{"formula": "Cs2LiBr3", "sg": "Cmcm, no. 63", "xc": "r²SCAN+rVV10", "K0 [GPa]": 18}
{"formula": "Be3(PO4)2·2H2O", "sg": "C2/c", "xc": "r²SCAN+rVV10", "K0 [GPa]": 55}
{"formula": "B3 magnesium sulfide", "experiment": "MgS (Fm-3m): bulk modulus 78.9 GPa", "xc": "DFT-r2SCAN", "K0 [GPa]": 60}
{"formula": "Ge5Se4S", "sg": "R3m", "xc": "r²SCAN+rVV10", "K0 [GPa]": 40}
{"formula": "YCuPb", "sg": "P63mc", "xc": "DFT-r2SCAN", "K0 [GPa]": 77}
{"formula": "NaSrYH6", "sg": "P3, no. 143", "xc": "DFT-r2SCAN", "K0 [GPa]": 41}
{"formula": "Sr2Ga2O5", "sg": "Pbca", "xc": "DFT-r2SCAN", "K0 [GPa]": 80}
{"formula": "Heusler Co2MnGe", "xc": "DFT-r2SCAN", "K0 [GPa]": 212}